| Compound | Space group | System | Theory | Remark | Result |
|---|---|---|---|---|---|
| trigonal Ge1 Mo2 | P3̄m1 | - | r2SCAN meta-GGA | - | density of states within about 0.2 eV of the Fermi level 0.721 states/eV per atom; mean Fermi velocity 5.795 10⁵ m/s; Drude plasma energy (mean over directions) 7.250 eV; Drude plasma energy (in the basal plane) 6.848 eV; Drude plasma energy (along c) 7.994 eV; resistivity times mean free path, ρλ (mean over directions) 6.328 10⁻¹⁶ Ω m² |
| orthorhombic Co1 Ir1 Si2 | Pmn2₁ | - | SCAN | - | density of states within about 0.2 eV of the Fermi level 0.331 states/eV per atom |
| orthorhombic Hg1 La1 S2 | Pmma | fixed LaAuS₂ cell | DFT (PBEsol) | - | density of states within about 0.2 eV of the Fermi level 0.628 states/eV per atom |
| WCo2Ni | P4/mmm | - | DFT (PBEsol) | doubtful: the average over energy may be far from the value at the Fermi level itself, and can even change the other way | density of states within about 0.2 eV of the Fermi level 0.525 states/eV per atom |
| CaRhZn2 | R3m | on the lattice of CaAgZn2 | DFT (PBEsol) | - | density of states within about 0.2 eV of the Fermi level 0.544 states/eV per atom; mean Fermi velocity 4.755 10⁵ m/s; Drude plasma energy (mean over directions) 4.879 eV; Drude plasma energy (in the basal plane) 5.473 eV; Drude plasma energy (along c) 3.390 eV; resistivity times mean free path, ρλ (mean over directions) 13.14 10⁻¹⁶ Ω m² |
| tetragonal Ba2 P1 | I4₁/amd | - | GAM | - | density of states within about 0.2 eV of the Fermi level 0.753 states/eV per atom; shear modulus (Hill average) 9.92 GPa; Young's modulus (Hill average) 24.95 GPa; elastic constant C11 44.35 GPa; elastic constant C12 9.50 GPa; elastic constant C13 9.98 GPa |
| hexagonal Co1 Hf1 P1 | P6̄2m | - | r2SCAN meta-GGA | - | density of states within about 0.2 eV of the Fermi level 0.564 states/eV per atom |
| orthorhombic Ir2 Mo1 Ta1 | Pmmm | - | MS1 | - | density of states within about 0.2 eV of the Fermi level 0.739 states/eV per atom; mean Fermi velocity 5.376 10⁵ m/s |
| orthorhombic C2 Hf1 Ta1 | Pmmn | - | WC | - | density of states within about 0.2 eV of the Fermi level 0.273 states/eV per atom |
| V3Mo2 | I4/mmm | on the lattice of Ti3Mo2 | r²SCAN+D3(BJ) | - | density of states within about 0.2 eV of the Fermi level 1.092 states/eV per atom |
| tetragonal Al5 Ru3 | I4mm | - | DFT-LDA | - | density of states within about 0.2 eV of the Fermi level 0.353 states/eV per atom |
| NbRuIrCo | Pmmm | at 4.5 GPa | DFT (PBEsol) | - | density of states within about 0.2 eV of the Fermi level 0.823 states/eV per atom; mean Fermi velocity 4.200 10⁵ m/s |